r2SCAN run on MoIr5 in Cmmm finished: near-Fermi-level density of states (DOS, window half-width ≈ 0.2 eV) = 0.678 states/eV per atom